{"compound": "strontium digallide", "space_group": "P6/mmm, No. 191", "system": "+1.5% strain applied along the [1-100] axis", "method": "MACE-MPA-0 (machine-learned potential)", "volume per atom [Å³/atom]": 26.3}
{"compound": "Ag2ZnSiSe2Te2", "space_group": "C2, No. 5", "method": "BEEF-vdW", "volume per atom [Å³/atom]": 28.5}
{"compound": "Cd3Hg2ZnTe6", "space_group": "P3m1", "system": "+1.6% biaxial strain in the (0001) plane", "method": "Stillinger-Weber (force field)", "volume per atom [Å³/atom]": 33.4}
{"compound": "Cd3Hg2Te5", "space_group": "Imm2", "method": "BEEF-vdW", "volume per atom [Å³/atom]": 37.7}